Simulation summary

Within r²SCAN, the V<sub>Si</sub>–S<sub>O</sub> pair in α-quartz silicon(IV) oxide in P3<sub>2</sub>21, No. 154 (charge -2) is found to have a Q_O (Bader, single atom at r = 3.7 Å from the defect centre) of -1.62 e, a Q_O (Bader, single atom at r = 4.3 Å from the defect centre) of -1.62 e, an O Bader charge averaged over 2 atoms located 4.8 Å from the center of the defect of -1.62 e and a Q_O (Bader, single atom at r = 5.0 Å from the defect centre) of -1.63 e.
Within r2SCAN+rVV10, rutile-phase TiO<sub>2</sub> doped substitutionally with 1 Al in place of Ti and interstitially with 1 Li per 16 formula units (lowest arrangement found, stress-free, space group Cm) (remark: not checked against measurements; the rutile cell can't hold a distortion that may lower it) is found to have an average length of the bonds to titanium of 1.945 Å, a shortest Ti–X bond (X = any bonded atom) of 1.810 Å, an effective number of nearest neighbors around Ti of 5.7, a maximum Ti displacement from the ideal position of 0.28 Å, an average length of the bonds to aluminum of 1.912 Å and a shortest Al–X bond (X = any bonded atom) of 1.904 Å.
the gas-phase dissociation SbCl2(OMe)⁺ → SbCl2⁺ + OCH3 was studied in ωB97M-V//ωB97X-D3(BJ) (remark: not checked against measurements), where its 0 K dissociation energy equals 1.56 eV.
Within GGA-PBEsol, zirconium oxide in P4<sub>2</sub>/nmc, No. 137 (tetragonal structure, in shear on (010) along [100], other stresses relaxed) (remark: the same calculation in r2SCAN missed its lab check; in r2SCAN an instability sets in before the peak) is found to have an ideal shear strength (ISS) taken as the first peak in true stress of 24.1 GPa.
A C atom (bonded to 3 H and N; one of 6 alike) of intact adsorbed HfCp(NMe2)3 on pristine tungsten (110) substrate (coverage 0.88 per nm²) was studied in RPBE ΔSCF on r2SCAN+rVV10 geometries (remark: not checked against measurements), where its work-function-corrected C 1s BE shift (adsorbate-free surface Φ added) relative to C coordinated to 3 H and one N in tris(dimethylamino)cyclopentadienylhafnium vapor equals -0.48 eV.
Within scalar-relativistic LDA, an isolated pair of neutral Y and Bi atoms (lowest electronic state found, relative to the separate atoms) (remark: not checked against measurements) is found to have a V(r = 0.8 Å) of 741.1 eV, a V(r = 0.9 Å) of 458.9 eV and a V(r = 1 Å) of 293.6 eV.
Within DFT-LDA, polar orthorhombic (Pca21) ZrO2 with Ce on 6.25% of the cation sites ((111) film at -3% biaxial strain, one quasi-random Zr30Ce2O64 cell, uniform polarization reversal through the tetragonal structure) (remark: the same calculation in r2SCAN+rVV10 missed its lab check; real films switch at far lower fields) is found to have a theoretical intrinsic coercivity from the steepest slope of the polarization-reversal path, forward of 12.7 MV/cm and a backward intrinsic coercive field (maximum-slope estimate from the switching path) of 10.0 MV/cm.
the decomposition step of surface-bound cyclic CH<sub>2</sub>CH<sub>2</sub>CH<sub>2</sub>CH<sub>2</sub>CH to cyclic CH<sub>2</sub>CH<sub>2</sub>CH<sub>2</sub>CHCH plus adsorbed H on Al/Ir-terminated IrAl(110) was studied in optB88-vdW//rev-vdW-DF2 (remark: the same calculation in rev-vdW-DF2 missed its lab check), where its activation energy from the adsorbed reactant equals 0.58 eV.
A Ga atom (with a share of the trapped electrons; neighbours O at 1.98, 1.99 and 2.02 Å; nearest metal Zn at 2.50 Å; 1.62 Å from the defect) at an O vacancy holding one H (charge -1; as H on metal; the missing O was bonded to 1 In, 1 Ga and 2 Zn; nearest metals Zn at 1.4 Å, Ga at 1.6 Å, Zn at 2.3 Å, In at 2.4 Å and Ga at 3.4 Å) in amorphous In-Ga-Zn oxide (In:Ga:Zn = 1:3:2) was studied in LAK on r2SCAN geometries (remark: such values missed their lab check; a learned potential made the glass; it may ionize in a larger cell; metals trap two of the electrons, and in HSE06 such forms are almost never as stable as charge +1), where its ⁷¹Ga quadrupolar coupling constant C_Q equals -29.1 MHz and its quadrupole asymmetry parameter η equals 0.61.
Within PBEsol on rescaled r2SCAN geometries, one B atom captured by the Ru monovacancy in ruthenium monoaluminide in Pm-3m, No. 221 (B next to 7 Ru and 1 Al, one Al atom moved from its own site to a site of Ru) (remark: not checked against measurements) is found to have an E<sub>b</sub> of interstitial B to the vacancy (no ZPE, E<sub>b</sub> > 0 for attraction) of 0.91 eV and an E<sub>b</sub>(B–vacancy) for interstitial B (positive = bound, incl. r²SCAN ZPE) of 0.99 eV.
Within LAK on r2SCAN geometries, an O atom (bonded to 1 In and 2 Ga; 3.28 Å from the defect) at an O vacancy (charge +2; the missing O was bonded to 1 In, 1 Ga and 2 Zn; nearest metals Zn at 2.4 Å, In at 2.5 Å, Zn at 2.7 Å, Zn at 2.9 Å and Ga at 3.0 Å) in amorphous In-Ga-Zn-O (In:Ga:Zn = 1:1:2) (remark: such values missed their lab check; a learned potential made the glass; includes a lasting rearrangement of the glass) is found to have a ¹⁷O C_Q of 4.77 MHz.
Within HSE06-D3(BJ)//r2SCAN+rVV10, the reaction H* + H* → H2(g) (recombinative desorption) at facing atoms of two dimer rows (Si-H and Si-H) on Si(001)-(2×1), bare except at the reaction site (2.36 nm² cell) (remark: not checked against measurements; a bare dimer is flat rather than buckled in some state; a state with two lone dangling bonds may have a lower, spin-polarized form; its electronic state is in doubt) is found to have a reaction energy to the adsorbed products, before desorption of 2.05 eV.
Re<sub>Si</sub> in 3C-carborundum was studied in DD-RSH-CAM, where its shortest Re–C bond length, q = +2 equals 1.93 Å, its Δr(Re) from the lattice site, q = +2 equals 0.01 Å, its shortest Re–C bond length, q = 0 equals 1.97 Å and its Δr(Re) from the lattice site, q = 0 equals 0.07 Å.
The reaction Si-CH3 + HF → Si-F + CH4 of one molecule with one Si-CH3 bond in hydrogenated amorphous silicon carbide (SiC:H) with 42% H (modelled as Si40C44H60) (at one 1.88 Å bond picked as typical, with the attacked Si bonded to 1 H and 3 C, and the leaving C to 3 H and 1 Si at angles of 109°, 111° and 115° to the bond, with the molecule beside it, before it reacts) was studied in r2SCAN+rVV10 (remark: the glass is a bond-switching model), where its interatomic distance from the attacked Si center to the leaving-group C equals 1.88 Å, its d(Si–F) between the attacked atom and the F from the molecule equals 3.30 Å, its d(F_molecule–H_transferred) equals 0.97 Å and its distance between the leaving C and the transferred H equals 3.96 Å.
the reaction CHCHCHCHCH* → CHCHCHCCH* + H* on Ni/Si-terminated NiSi(010) (axes b < a < c) was studied in harmonic transition-state theory on RPBE//rev-vdW-DF2, where its 300 °C reverse rate constant per site at unit coverages, log10(k/s⁻¹) equals 2.9.
CaTiO<sub>3</sub> (perovskite, 8 f.u. cell, 4 Sn in place of Ti) (one quasi-random cell, stress-free, space group P1, pseudocubic axes a ≤ b ≤ c) was studied in GGA-PBEsol (remark: not checked against measurements), where its length of lattice vector a equals 3.865 Å, its lattice parameter b equals 3.891 Å, its length of lattice vector c equals 3.892 Å, its V per formula unit equals 58.52 Å3, its average cation–anion–cation bond angle between linked octahedra equals 149.1 deg and its maximum deviation of the cell angles from 90° equals 1.6 deg.
Within r2SCAN+rVV10, the reaction BH3(g) → BH2* + H* (dissociative adsorption; BH2 goes to the Ge atom and H to the Si atom) at neighbouring atoms of two dimers in one row (bare Si and bare Ge) on clean Si(001) 2×1 (2.36 nm² cell) (remark: not checked against measurements) is found to have a binding energy before reaction (negative if bound) of -2.18 eV and an overall reaction energy, from the separated reactants to the product of -1.42 eV.
the gas-phase reaction ReF6 + NH3 → ReF5(NH2) + HF was studied in ωB97M-V//PBE0-D3(BJ) (remark: not checked against measurements; spin-orbit coupling is treated only roughly; the barrier from the reactants' complex may be much higher), where its ΔH‡ (298 K), one step, relative to separated reactants equals 63.2 kJ/mol, its Gibbs free energy of activation at 298 K and 1 bar (one step, relative to separated reactants) equals 109 kJ/mol, its Gibbs free energy of activation at 500 K and 1 bar (one step, relative to separated reactants) equals 141 kJ/mol and its Gibbs free energy of activation at 700 K and 1 bar (one step, relative to separated reactants) equals 173 kJ/mol.
Within HSE, free-standing 2H-MoTe<sub>2</sub> monolayer with Fe at the Mo site (remark: the defect holds the carrier little better than the perfect sheet does; such values missed their lab check) is found to have a (-/2-) level relative to the valence band maximum of 1.77 eV, a (-/2-) level's depth below the conduction band minimum of -0.20 eV and a charge-state transition energy E(-1/-2) on the absolute vacuum scale of -3.45 eV.
Within r2SCAN+rVV10, the reaction N (adatom) + Si (top layer) → N (top layer) + Si (adatom) (an adatom's exchange into the top layer) on clean Si(001) 2×1 (2.36 nm² cell) (remark: not checked against measurements; a bare dimer is flat rather than buckled in some state) is found to have a reaction energy (ΔE<sub>rxn</sub>) of 0.76 eV and an energy of reaction to the product, lowest-energy site found of 0.36 eV.
Within r2SCAN+rVV10//rev-vdW-DF2, the reaction Ti(CH3CH(CH3)O)* → Ti* + CH3CH(CH3)O* on Si-terminated C49-TiSi2(021) (axes a < c < b) (remark: the same calculation in rev-vdW-DF2 missed its lab check; the saddle has no imaginary mode on a rigid slab) is found to have an activation energy from the adsorbed reactant of 1.67 eV.
Ag on Al's site in wurtzite AlN in P63mc (charge -2, no free-carrier scattering, 1e20 defects/cm³, averaged over directions) was studied in HSE06 (partly with r2SCAN force constants) + T-matrix and Boltzmann transport (remark: the same calculation in r2SCAN missed its lab check on dopants that give free carriers; the defect's scattering is probably a little low; from a small supercell, whose images affect the defect strongly), where its κ<sub>L</sub> reduction at room temperature equals 65 % and its extra thermal resistivity at room temperature equals 5.5 m K/kW.
the N_O defect in a-In-Ga-Zn-O with a cation ratio of In:Ga:Zn = 3:1:2 (at an O site originally bonded to Zn at 1.93 Å, Zn at 1.94 Å, In at 2.05 Å) was studied in DD-PBE0 (remark: a learned potential made the glass; not checked against measurements, and a related check on crystals missed; a single hole may be bound too weakly; one site in one model), where its (+/0) level's depth below the conduction band minimum equals 1.21 eV, its (0/-) level's depth below the conduction band minimum equals 0.61 eV, its (+/0) level relative to the valence band maximum equals 1.77 eV and its (0/-) level relative to the valence band maximum equals 2.37 eV.
Within B2GP-PLYP-D3(BJ)//ωB97X-D3(BJ), the EI fragmentation pathway FeH + e⁻ → Fe⁺ + H + 2e⁻ (gas phase) (remark: not checked against measurements; spin-contaminated; a ground state's spin is unsure) is found to have a thermochemical onset at 0 K of 9.31 eV.